{"compound": "OH-covered m-HfO2(-111) (terminal hydroxyls: 2.3 nm⁻², bridging hydroxyls: 2.3 nm⁻²)", "system": "bis(ethylcyclopentadienyl)ruthenium adsorbed, 1.31 nm² periodic slab model", "method": "rev-vdW-DF2//r2SCAN+rVV10", "remark": "not checked against measurements", "molecular adsorption energy (negative if bound) [eV]": -0.87}
{"compound": "methylated amorphous SiO2 with 2.8 × 10¹⁴ Si-CH3/cm² and 1.4 × 10¹⁴ OH/cm² (SiOCH model)", "system": "reaction AlH3(NMe3) → AlH3* + NMe3 (AlH3(NMe3) = trihydrido(trimethylamine)aluminium) at a full inhibitor layer of (dimethylamino)trimethylsilane (bound by SiMe3(NMe2) + H* → SiC3H9* + C2H7N; 0.7 per nm²), lateral cell area 1.45 nm², under 10 Pa of gas", "method": "transition-state theory on ωB97M-V//r2SCAN+rVV10", "remark": "not checked against measurements; one patch of a glass that a learned potential made; the slab may have a lower form; with estimated vibrations", "log10 of the rate constant of desorption of the gaseous product in s⁻¹ (250 °C)": 12.8}
{"compound": "clean W(110)", "system": "dichlorobis(cyclopentadienyl)hafnium adsorbed on a full inhibitor layer of butanethiol (bound by BuSH → C4H9S* + ½ H2; 6.1 per nm²), 1.48 nm² periodic slab model", "method": "rev-vdW-DF2//r2SCAN+rVV10", "remark": "not checked against measurements", "molecular adsorption energy (negative if bound) [eV]": -0.34}
{"compound": "bare TiN(100)", "system": "reaction [C5H7N2]* + Ru(tmm)(CO)3 → [C5H7N2]Ru(tmm)(CO)2* + CO (Ru(tmm)(CO)3 = tricarbonyl(trimethylenemethane)ruthenium) at a full inhibitor layer of 1,3-dimethylimidazol-2-ylidene (bound by IMe → C5H7N2* + ½ H2; 3.4 per nm²), 1.78 nm² cell, gas at 10 Pa", "method": "transition-state theory on rev-vdW-DF2//r2SCAN+rVV10", "remark": "not checked against measurements; from a constrained structure, not a true saddle; its electronic state is in doubt; the final products' energy is unknown; with estimated vibrations", "log10 of the net rate per site in s⁻¹, ignoring competing reactions (150 °C)": -44.8, "log10 of the net rate per site in s⁻¹, ignoring competing reactions (250 °C)": -36.7, "log10 of the net rate per site in s⁻¹, ignoring competing reactions (350 °C)": -31.2}
{"compound": "clean Cu(111)", "system": "tricarbonyl(trimethylenemethane)ruthenium adsorbed on a full inhibitor layer of p-toluidine (bound by toluidine → C7H8N* + ½ H2; 4.0 per nm²), less one molecule per cell,, lateral cell area 1.48 nm², under 10 Pa of gas", "method": "transition-state theory on rev-vdW-DF2//r2SCAN+rVV10", "remark": "not checked against measurements; with estimated vibrations", "log10 of the equilibrium fractional coverage by the intact molecule, ignoring reactions (250 °C)": -9.2}
{"compound": "dimerized Si(100)-(2×1) slab bearing one NH2 per dimer along one side of the row and one H per dimer along the other", "system": "bis(ethylcyclopentadienyl)ruthenium adsorbed on a full inhibitor layer of butanethiol (bound by BuSH + NH2* → C4H9S* + NH3; 3.4 per nm²), 1.18 nm² periodic slab model", "method": "HSE06-D3(BJ)//r2SCAN+rVV10", "remark": "not checked against measurements", "molecular adsorption energy (negative if bound) [eV]": -0.70}
{"compound": "clean Ru(0001)", "system": "reaction TiI4 → TiI3* + I* at a full inhibitor layer of aniline (bound by aniline → C6H6N* + ½ H2; 1.9 per nm²), less one molecule per cell,, 1.57 nm² periodic slab model", "method": "r2SCAN+rVV10", "remark": "not checked against measurements; an unconfirmed saddle; other bonds change too", "transition-state energy (relative to the separated reactants) [eV]": -5.86}
{"compound": "a-Si3N4 with 4.3 NH2/nm² and 4.3 NH/nm²", "system": "reaction N-H* + HfCl4 → N-HfCl3* + HCl at a full inhibitor layer of pinacolborane (bound by HBpin + H* → BC6H12O2* + H2; 1.7 per nm²), lateral cell area 1.16 nm², under 10 Pa of gas", "method": "transition-state theory on HSE06-D3(BJ)//r2SCAN+rVV10", "remark": "not checked against measurements; an unconfirmed saddle; its edge-sharing tetrahedra may be unusually reactive; one patch of a glass that a learned potential made; the separated products may be too high; the slab has a lower form; with estimated vibrations", "log10 of the net rate per site in s⁻¹, ignoring competing reactions (150 °C)": -2.2, "log10 of the net rate per site in s⁻¹, ignoring competing reactions (250 °C)": 0.9, "log10 of the net rate per site in s⁻¹, ignoring competing reactions (350 °C)": 2.9}